{"compound": "Nb2OF8", "space_group": "P2/c, #13", "method": "r2SCAN+rVV10 shifted to the HSE06 gap", "direct-transition absorption onset at α = 1 × 10⁴ cm⁻¹ [eV]": 6.39, "calculated absorption onset relative to the band gap [eV]": 0.01, "direct-transition absorption onset at α = 10 × 10⁴ cm⁻¹ [eV]": 6.49, "direct absorption coefficient at 589 nm [per μm]": 0.00, "theoretical maximum power conversion efficiency of a 0.5 μm thick solar cell from direct absorption [%]": 0.0}
{"compound": "GaSnBr3", "space_group": "R3c", "method": "r2SCAN+rVV10 shifted to the HSE06 gap", "direct-transition absorption onset at α = 1 × 10⁴ cm⁻¹ [eV]": 3.68, "calculated absorption onset relative to the band gap [eV]": 0.22, "direct-transition absorption onset at α = 10 × 10⁴ cm⁻¹ [eV]": 3.80, "direct absorption coefficient at 589 nm [per μm]": 0.00, "theoretical maximum power conversion efficiency of a 0.5 μm thick solar cell from direct absorption [%]": 0.6}
{"compound": "CaMnAl4SiO3(PO4)3(OH)5", "space_group": "C2/m", "method": "r2SCAN+U shifted to the HSE06 gap", "direct-transition absorption onset at α = 1 × 10⁴ cm⁻¹ [eV]": 7.01, "calculated absorption onset relative to the band gap [eV]": 0.81, "direct-transition absorption onset at α = 10 × 10⁴ cm⁻¹ [eV]": 8.41, "direct absorption coefficient at 589 nm [per μm]": 0.00, "theoretical maximum power conversion efficiency of a 0.5 μm thick solar cell from direct absorption [%]": 0.0}
{"compound": "Cs2NaNpCl6", "space_group": "I4/m, #87", "method": "r2SCAN+rVV10 shifted to the HSE06 gap", "direct-transition absorption onset at α = 1 × 10⁴ cm⁻¹ [eV]": 4.83, "calculated absorption onset relative to the band gap [eV]": 1.08, "direct-transition absorption onset at α = 10 × 10⁴ cm⁻¹ [eV]": 5.01, "direct absorption coefficient at 589 nm [per μm]": 0.00, "theoretical maximum power conversion efficiency of a 0.5 μm thick solar cell from direct absorption [%]": 0.1}
{"compound": "Na2LiIrH6", "space_group": "P-3m1, #164", "method": "r2SCAN shifted to the HSE06 gap+SOC", "direct-transition absorption onset at α = 1 × 10⁴ cm⁻¹ [eV]": 4.95, "calculated absorption onset relative to the band gap [eV]": 0.64, "direct-transition absorption onset at α = 10 × 10⁴ cm⁻¹ [eV]": 5.95, "direct absorption coefficient at 589 nm [per μm]": 0.00, "theoretical maximum power conversion efficiency of a 0.5 μm thick solar cell from direct absorption [%]": 0.0}
{"compound": "FeVO4 (iron(III) vanadate)", "space_group": "Pnc2, #30", "method": "r2SCAN+U shifted to the HSE06 gap", "direct-transition absorption onset at α = 1 × 10⁴ cm⁻¹ [eV]": 3.03, "calculated absorption onset relative to the band gap [eV]": 0.20, "direct-transition absorption onset at α = 10 × 10⁴ cm⁻¹ [eV]": 3.16, "direct absorption coefficient at 589 nm [per μm]": 0.00, "theoretical maximum power conversion efficiency of a 0.5 μm thick solar cell from direct absorption [%]": 3.8}
{"compound": "Cs2NaNiF6", "space_group": "C2/m", "method": "r2SCAN+U shifted to the HSE06 gap", "direct-transition absorption onset at α = 1 × 10⁴ cm⁻¹ [eV]": 4.04, "calculated absorption onset relative to the band gap [eV]": 1.18, "direct-transition absorption onset at α = 10 × 10⁴ cm⁻¹ [eV]": 5.29, "direct absorption coefficient at 589 nm [per μm]": 0.00, "theoretical maximum power conversion efficiency of a 0.5 μm thick solar cell from direct absorption [%]": 0.5}
{"compound": "La2Si3O9", "space_group": "P63/m, #176", "method": "r2SCAN shifted to the HSE06 gap", "direct-transition absorption onset at α = 1 × 10⁴ cm⁻¹ [eV]": 6.49, "calculated absorption onset relative to the band gap [eV]": 0.38, "direct-transition absorption onset at α = 10 × 10⁴ cm⁻¹ [eV]": 7.12, "direct absorption coefficient at 589 nm [per μm]": 0.00, "theoretical maximum power conversion efficiency of a 0.5 μm thick solar cell from direct absorption [%]": 0.0}
{"compound": "C24H30N4O6P2", "space_group": "P-1, #2", "method": "r2SCAN+rVV10 shifted to the HSE06 gap", "direct-transition absorption onset at α = 1 × 10⁴ cm⁻¹ [eV]": 4.00, "calculated absorption onset relative to the band gap [eV]": 0.04, "direct-transition absorption onset at α = 10 × 10⁴ cm⁻¹ [eV]": 4.09, "direct absorption coefficient at 589 nm [per μm]": 0.00, "theoretical maximum power conversion efficiency of a 0.5 μm thick solar cell from direct absorption [%]": 0.0}
{"compound": "C2H6Zn", "space_group": "P21/c, #14", "method": "r2SCAN+rVV10 shifted to the HSE06 gap", "direct-transition absorption onset at α = 1 × 10⁴ cm⁻¹ [eV]": 5.68, "calculated absorption onset relative to the band gap [eV]": 0.21, "direct-transition absorption onset at α = 10 × 10⁴ cm⁻¹ [eV]": 5.88, "direct absorption coefficient at 589 nm [per μm]": 0.00, "theoretical maximum power conversion efficiency of a 0.5 μm thick solar cell from direct absorption [%]": 0.0}
{"compound": "AlAmTeO6", "space_group": "P-31c, #163", "method": "r2SCAN shifted to the HSE06 gap", "direct-transition absorption onset at α = 1 × 10⁴ cm⁻¹ [eV]": 3.36, "calculated absorption onset relative to the band gap [eV]": 0.08, "direct-transition absorption onset at α = 10 × 10⁴ cm⁻¹ [eV]": 3.42, "direct absorption coefficient at 589 nm [per μm]": 0.00, "theoretical maximum power conversion efficiency of a 0.5 μm thick solar cell from direct absorption [%]": 1.4}
{"compound": "Sr5(PO4)3Br", "space_group": "P63/m, #176", "method": "r2SCAN shifted to the HSE06 gap", "direct-transition absorption onset at α = 1 × 10⁴ cm⁻¹ [eV]": 7.07, "calculated absorption onset relative to the band gap [eV]": 0.36, "direct-transition absorption onset at α = 10 × 10⁴ cm⁻¹ [eV]": 7.73, "direct absorption coefficient at 589 nm [per μm]": 0.00, "theoretical maximum power conversion efficiency of a 0.5 μm thick solar cell from direct absorption [%]": 0.0}